DFT results

| Crystal | Theory | Remark | Adatom binding energy relative to the free atom (negative = bound) [eV] |
|---|---|---|---|
| lone Ni adatom on 3% biaxially compressed W(110) | r2SCAN+rVV10 | this method missed its lab check on metal adatoms | -4.726 |
| lone F ad-atom on Pt(111) | r2SCAN+rVV10 | not checked against measurements; the program warned about an electronic state | -2.954 |
| lone W adatom on 3% biaxially compressed Cu(100) | GGA-PBEsol | the same calculation in r2SCAN+rVV10 missed its lab check on metal adatoms; the adatom is metastable, as it's lower once it enters or rearranges the surface; functionals disagree on its spin | -4.101 |
| single Ag adatom on bare rutile TiO2(110) | GGA-PBEsol | the same calculation in r2SCAN+rVV10 missed its lab check on metal adatoms; depends on the slab's thickness | -0.937 |
| adsorbed Co monomer on Rh(111) stretched biaxially by 1.5% | RPBE | the same calculation in r2SCAN+rVV10 missed its lab check on metal adatoms | -3.259 |
| Co monomer on a monolayer of Cu strained pseudomorphically to Ir(111) | RPBE | the same calculation in r2SCAN+rVV10 missed its lab check on metal adatoms; the added element's arrangement is assumed | -2.635 |
| adsorbed Ti monomer on Mo(110) stretched biaxially by 3% | RPBE | the same calculation in r2SCAN+rVV10 missed its lab check on metal adatoms | -4.678 |
| lone Au adatom on 1.5% biaxially compressed Ti(0001) | RPBE | the same calculation in r2SCAN+rVV10 missed its lab check on metal adatoms | -3.645 |